Within PBEsol on rescaled r2SCAN geometries, a freestanding 0.63-nm-thick (110)-oriented thin film of cubic RuAl (space group Pm-3m, no. 221) (3 atomic layers, 300 K, current along [001]) (remark: not checked against measurements) is found to have a ballistic-limit G/W of 8.84 G₀/nm, a ballistic Landauer conductance per cross-sectional area G/A of 1.08 ×10¹⁵ S/m², a conductance per unit cross section relative to bulk in the ballistic limit of 0.847 and a ratio of electrical conductivity to that of the bulk for a common constant relaxation time of 0.564.